Formula, Symmetry, Case, Method, Remark, Result
the aqueous cleavage of the Si-O bond of Si(OH)F2-OSiH3 (a cluster model of SiO2) by OH⁻, -, "no further explicit waters, etchant at 1 mol/L, associative path", LC-ωPBE-D3(BJ)/SMD//B3LYP-D4, "this method missed its lab check; with so few waters the separated reactants lie too high, so the etchant seems too reactive", "Gibbs energy change ΔG for forming the prereaction complex from the separated reactants at 25 °C -83.0 kJ mol⁻¹; activation free energy ΔG‡ from the isolated reactants to TS1 at 25 °C (H transfer with formation of the Si-O bond) -8.4 kJ mol⁻¹; ΔG of the adduct intermediate with respect to the separate reactants at 25 °C -111.0 kJ mol⁻¹; Gibbs free energy of TS2 (Si–O bond cleavage) relative to the separated reactants at 25 °C -37.5 kJ mol⁻¹; relative Gibbs energy of the post-reaction complex (25 °C, separated reactants as zero) -73.1 kJ mol⁻¹"
4H-SiC, -, "boron-on-silicon substitution neighboring fluorine in an interstitial position, 4H polytype, charge -1, spin 1/2, on the quasi-cubic site of Si, about C1 symmetry, nucleus: C with 4 Si at 1.88 to 1.91 Å, 3.31 Å from the atom with the most spin", r²SCAN on HSE06 geometries, this charge is never the stable one, N↑ − N↓ in the atom's Voronoi cell 0.026 electrons
ferroelectric orthorhombic HfO2, -, "carbon-on-oxygen substitution neighboring a titanium-on-hafnium substitution, charge +1, spin 1/2, on the O site with 3 Hf at a mean 2.10 Å, about C1 symmetry, nucleus: O with 3 Hf at 2.04 to 2.12 Å, 2.64 Å from the atom with the most spin", r²SCAN on HSE06 geometries, this charge is never the stable one; the electron may be partly the host's own, ¹⁷O nuclear quadrupole coupling e²Qq/h 1.76 MHz; N↑ − N↓ in the atom's Voronoi cell 0.027 electrons
w-AlN, -, "beryllium-on-aluminum substitution neighboring a hafnium-on-aluminum substitution, lowest-energy structure taken separately for each charge", DD-r²SCAN, not checked against measurements, "lowest principal elastic dipole moment at charge -1 and EF = Ev (positive sign: defect expands the lattice) -2.3 eV; intermediate principal component of the defect elastic dipole in charge state -1, Fermi energy at the valence-band maximum, positive for a defect that expands the host 12.0 eV; highest elastic dipole principal value for the defect with charge -1, Fermi level at the top of the valence band (expansion positive) 13.4 eV"
Ru(0001)/w-AlN(0001)/Ru(0001) junction in short circuit, -, "8 cation planes thick, hcp Ru strained to fit the film, abrupt single-domain model, with 2/3 N added for each outermost cation at its top interface, polarized away from the top interface", PBEsol with a finer k-mesh on r²SCAN+rVV10 geometries, not checked against measurements; includes any change in the interface's reconstruction, "uncorrected E_form relative to the stoichiometric interface, with the nitrogen chemical potential set by N2 at 0 K 0.22 eV per N added"
gaseous SnO2, -, name: tin dioxide, binary-encounter-Bethe (BEB) theory on G0W0 levels//ωB97X-D3(BJ), not checked against measurements, "k_ion (Maxwellian electrons, kBT = 2 eV) 1.5e-16 m³/s; k_ion (Maxwellian electrons, kBT = 3 eV) 1.4e-15 m³/s; k_ion (Maxwellian electrons, kBT = 5 eV) 9.5e-15 m³/s; k_ion (Maxwellian electrons, kBT = 10 eV) 5e-14 m³/s"
AlAs, F-43m, "perfect dislocation of pure screw character, Burgers vector b = 1/2⟨110⟩, ξ = ⟨110⟩, lowest-energy core configuration among those tried, dipole supercell, d_core–core = 19 Å", dielectric-dependent r²SCAN hybrid on r²SCAN geometries, "not checked against measurements; a split core, whose energy depends on the cell; the lowest core is split in two, so its energy depends on the cell", "E_core + Eel per unit length, mean of two different cores 0.814 eV/Å"
α-Al2O3, -, "carbon-on-oxygen substitution neighboring a germanium-on-aluminum substitution, charge 0, spin 1/2, about C1 symmetry, nucleus: Ge with 1 C at 1.83 Å and 5 O at 1.88 to 2.09 Å, part of the defect, 1.83 Å from the atom with the most spin", DD-PBE0 on HSE06 geometries, -, ⁷³Ge NQCC (eQV_zz/h) 84.0 MHz; N↑ − N↓ in the atom's Voronoi cell 0.011 electrons
C, Fd-3m, "S on C's site next to a vacancy of C, net spin 0 μB at charge 0 and 1 μB at charge -1", HISS, -, total mass-weighted distortion ΔQ (0/-1) 0.47 amu^½ Å; maximum ionic displacement between the 0 and -1 charge states 0.05 Å
product complex (PC) for the ligand exchange GaH2(C2H5)(g) + BH3(g) → GaH3(g) + BH2CH2CH3(g), -, multiplicity: singlet, ωB97X-D3(BJ), -, molar entropy at 298 K and 1 bar referenced to the isolated reactants -162.1 J/(mol K); r(Ga–B) for the extra bond linking the two reactants 2.20 Å; Ga-B MBO (additional reactant–reactant bond) 0.37; r(Ga–H) for the extra bond linking the two reactants 1.76 Å; Ga-H MBO (additional reactant–reactant bond) 0.45; sum of Hirshfeld atomic charges Σq over the fragment from reactant 1 0.14 e
amorphous InZnO_x (In/Zn = 5/1), -, "Zn atom (bonded to 5 O; 2.66 Å from the defect) at interstitial H (charge +1; as a hydroxyl; nearest metals Zn at 2.4 Å, In at 2.6 Å, Zn at 2.7 Å, In at 2.7 Å and In at 2.8 Å)", DFT (r2SCAN), "not checked against measurements; a learned potential made the glass; without the cell's charged background, about 0.2 eV higher per unit of positive charge; with the core hole its sign may differ", "Zn 1s binding energy shift without final-state effects, relative to the Zn average in the defect-free film 0.01 eV; initial-state Zn 1s core-level binding energy shift relative to the same atom in the defect-free structure 0.20 eV"
HfZrO4, Pc, "zinc-on-hafnium substitution, polar orthorhombic phase, Hf and Zr in alternate (001) planes, charge -1, spin 1/2, about C1 symmetry, nucleus: O with 1 Zn at 2.09 Å, 1 Hf at 2.26 Å and 1 Zr at 2.28 Å, with the most spin", DD-PBE0 on HSE06 geometries, this charge is never the stable one, isotropic ¹⁷O hyperfine constant A_iso -45.0 MHz; uniaxial hyperfine constant b of the oxygen-17 nucleus (A∥ = a + 2b) -123 MHz; ¹⁷O nuclear quadrupole coupling e²Qq/h -13.7 MHz; N↑ − N↓ in the atom's Voronoi cell 0.828 electrons